DFT results

titanium carbosilicide (Ti3SiC2) [P63/mmc], vacancy-mediated migration of Y, substituting for Si, as a complex with a vacant Si site
functional: DFT (r2SCAN)
remark: this method missed its lab check; diffusion in real samples may be far faster
activation energy for diffusion including the vacancy formation energy relative to bulk silicon: 3.14 eV

MoN [Pnma], In migration by the vacancy mechanism, on Mo's site, paired with a vacancy of Mo, axes b < c < a, rich limits set by the pure elements or spontaneous vacancies, ignoring other compounds
functional: optB86b-vdW on r²SCAN geometries
remark: the same calculation in r2SCAN missed its lab check; the perfect host can distort, which makes this less sure; a structure wasn't relaxed in its final electronic state; diffusion in real samples may be far faster
activation energy of diffusion with equilibrium vacancies, Mo-rich: 3.57 eV
activation energy of diffusion with equilibrium vacancies, N-rich: 2.50 eV

AlTi2C [P63/mmc], vacancy-mediated migration of K, substituting for Al, as a complex with a vacant Al site
functional: RPBE on r²SCAN geometries
remark: the same calculation in r2SCAN missed its lab check; a structure wasn't relaxed in its final electronic state; diffusion in real samples may be far faster
activation energy for diffusion including the vacancy formation energy relative to bulk aluminum: 3.23 eV

pentatitanium trisilicide (Ti5Si3) [P63/mcm], vacancy-mediated migration of Os, at a Ti lattice site with a paired Ti vacancy, rich limits bounded by the pure elements or by spontaneously forming vacancies, no competing compounds included
functional: RPBE on r²SCAN geometries
remark: the same calculation in r2SCAN missed its lab check; diffusion in real samples may be far faster
activation energy of diffusion with equilibrium vacancies, Ti-rich: 5.52 eV
activation energy of diffusion with equilibrium vacancies, Si-rich: 4.32 eV

iridium(IV) oxide (IrO2) [P42/mnm], vacancy-mediated migration of Li, at an Ir lattice site with a paired Ir vacancy, rich limits bounded by the pure elements or by spontaneously forming vacancies, no competing compounds included
functional: DFT (r2SCAN)
remark: this method missed its lab check; a structure wasn't relaxed in its final electronic state; diffusion in real samples may be far faster
activation energy of diffusion with equilibrium vacancies, Ir-rich: 8.14 eV
activation energy of diffusion with equilibrium vacancies, O-rich: 5.29 eV

iridium monosilicide (IrSi) [Pnma], vacancy-mediated migration of Co, substitutional on the Si site, paired with a Si vacancy, b < a < c setting, chemical potentials limited by the elemental phases or spontaneous vacancy formation, competing compounds neglected
functional: optB86b-vdW on r²SCAN geometries
remark: the same calculation in r2SCAN missed its lab check; an upper bound; diffusion in real samples may be far faster
activation energy of diffusion with equilibrium vacancies, Ir-rich: 2.55 eV
activation energy of diffusion with equilibrium vacancies, Si-rich: 3.85 eV

niobium trialuminide (NbAl3) [I4/mmm], vacancy-mediated migration of Ag, at an Al lattice site with a paired Al vacancy, rich limits bounded by the pure elements or by spontaneously forming vacancies, no competing compounds included
functional: RPBE on r²SCAN geometries
remark: the same calculation in r2SCAN missed its lab check; diffusion in real samples may be far faster
activation energy of diffusion with equilibrium vacancies, Nb-rich: 3.00 eV
activation energy of diffusion with equilibrium vacancies, Al-rich: 3.56 eV

Nb4N3 [I4/mmm], vacancy-mediated migration of Fe, at a Nb lattice site with a paired Nb vacancy, rich limits bounded by the pure elements or by spontaneously forming vacancies, no competing compounds included
functional: optB86b-vdW on r²SCAN geometries
remark: the same calculation in r2SCAN missed its lab check; diffusion in real samples may be far faster
activation energy of diffusion with equilibrium vacancies, Nb-rich: 5.12 eV
activation energy of diffusion with equilibrium vacancies, N-rich: 3.11 eV

Al3Ru2 [I4/mmm], vacancy-mediated migration of Pt, at a Ru lattice site with a paired Ru vacancy, rich limits bounded by the pure elements or by spontaneously forming vacancies, no competing compounds included
functional: PBEsol on r²SCAN geometries
remark: the same calculation in r2SCAN missed its lab check; an upper bound; diffusion in real samples may be far faster
activation energy of diffusion with equilibrium vacancies, Ru-rich: 5.62 eV
activation energy of diffusion with equilibrium vacancies, Al-rich: 3.94 eV

Ni3Si [Pm-3m], Re migration by the vacancy mechanism, on Ni's site, paired with a vacancy of Ni, rich limits set by the pure elements or spontaneous vacancies, ignoring other compounds
functional: PBEsol on r²SCAN geometries
remark: the same calculation in r2SCAN missed its lab check; diffusion in real samples may be far faster
activation energy of diffusion with equilibrium vacancies, Ni-rich: 2.68 eV
activation energy of diffusion with equilibrium vacancies, Si-rich: 1.98 eV

tantalum(IV) carbide (TaC) [Fm-3m], vacancy-mediated migration of Ir, at a C lattice site with a paired C vacancy, rich limits bounded by the pure elements or by spontaneously forming vacancies, no competing compounds included
functional: RPBE on r²SCAN geometries
remark: the same calculation in r2SCAN missed its lab check; diffusion in real samples may be far faster
activation energy of diffusion with equilibrium vacancies, Ta-rich: 2.66 eV
activation energy of diffusion with equilibrium vacancies, C-rich: 3.07 eV

ruthenium monosilicide (RuSi) [Pm-3m], vacancy-mediated migration of Au, at a Si lattice site with a paired Si vacancy, rich limits bounded by the pure elements or by spontaneously forming vacancies, no competing compounds included
functional: DFT (r2SCAN)
remark: this method missed its lab check; may not be converged with the cell's size; diffusion in real samples may be far faster
activation energy of diffusion with equilibrium vacancies, Ru-rich: 2.38 eV
activation energy of diffusion with equilibrium vacancies, Si-rich: 2.65 eV

Al3Ni2 [P-3m1], vacancy-mediated migration of Ru, at an Al lattice site with a paired Al vacancy, rich limits bounded by the pure elements or by spontaneously forming vacancies, no competing compounds included
functional: DFT (r2SCAN)
remark: this method missed its lab check; diffusion in real samples may be far faster
activation energy of diffusion with equilibrium vacancies, Ni-rich: 3.14 eV
activation energy of diffusion with equilibrium vacancies, Al-rich: 4.21 eV

molybdenum monophosphide (MoP) [P-6m2], vacancy-mediated migration of Bi, at a P lattice site with a paired P vacancy, rich limits bounded by the pure elements or by spontaneously forming vacancies, no competing compounds included
functional: DFT (r2SCAN)
remark: this method missed its lab check; diffusion in real samples may be far faster
activation energy of diffusion with equilibrium vacancies, Mo-rich: 4.24 eV
activation energy of diffusion with equilibrium vacancies, P-rich: 5.65 eV

rhodium monosilicide (RhSi) [Pnma], vacancy-mediated migration of Mn, substitutional on the Rh site, paired with a Rh vacancy, b < a < c setting, chemical potentials limited by the elemental phases or spontaneous vacancy formation, competing compounds neglected
functional: DFT (r2SCAN)
remark: this method missed its lab check; an upper bound; diffusion in real samples may be far faster
activation energy of diffusion with equilibrium vacancies, Rh-rich: 5.77 eV
activation energy of diffusion with equilibrium vacancies, Si-rich: 4.08 eV

copper (Cu) [Fm-3m], vacancy-mediated migration of Rh, substituting for Cu, as a complex with a vacant Cu site
functional: RPBE on r²SCAN geometries
remark: the same calculation in r2SCAN missed its lab check on differences between solutes
E_a for diffusion, equilibrium c_v: 2.09 eV
extrinsic diffusion activation energy (fixed vacancy concentration): 1.12 eV